Simulation summary

Sn2BiTaO6 (space group R3), Al substituting for Sn (site 2 of 2), 1 in 8 by PBEsol (remark: doubtful: it includes the strain energy of another functional's geometry) => substitution energy E_sub -1.4 eV
BiCa2As (space group P4/mmm, #123), Pb substitutional on Bi, 1 in 8 by optB88-vdW => substitution energy E_sub 0.4 eV
Mg3Sc3Rh2 (space group P-62m), Hf substituting for Sc, 1 in 9 by PBEsol => substitution energy E_sub 0.2 eV
PtMn2Ge (space group P4/mmm, #123), Si substitutional on Ge, 1 in 8 by PET-OMat-S (machine-learned potential) => substitution energy E_sub -0.5 eV
Hf2Zr2N3 (space group P-1), C substituting for N (next to 2 Hf and 4 Zr), 1 in 12 by MACE-MPA-0 (machine-learned potential) => substitution energy E_sub 1.6 eV
Pd2Nb (space group Immm, #71), In substitutional on Nb, 1 in 9 by OFR2 (remark: doubtful: it includes the strain energy of another functional's geometry) => substitution energy E_sub 0.6 eV
NbRbS3 (space group Cm, #8), I substitutional on S (site 3 of 4), 1 in 18 by HSE06 => substitution energy E_sub 0.4 eV
AlVSc2O6 (space group R3, #146), Zn substitutional on Al, 1 in 4 by optPBE-vdW (remark: doubtful: it includes the strain energy of another functional's geometry) => substitution energy E_sub 3.4 eV
Ga6P4AsSb (space group Pm, #6), S substitutional on As, 1 in 4 by BEEF-vdW (remark: doubtful: it includes the strain energy of another functional's geometry) => substitution energy E_sub 0.0 eV
Zr2Hf2C3 (space group P-1, #2), O substitutional on C (next to 3 Hf and 3 Zr), 1 in 12 by LDA (remark: doubtful: it includes the strain energy of another functional's geometry) => substitution energy E_sub -4.4 eV
half-Heusler IrTaGe, Ru substitutional on Ir, 1 in 8 by HSE06 (remark: doubtful: it includes the strain energy of another functional's geometry) => substitution energy E_sub 1.6 eV
Ca2SnO4 (space group Pbam), B substituting for Sn, 1 in 4 by LDA (remark: doubtful: it includes the strain energy of another functional's geometry) => substitution energy E_sub 1.4 eV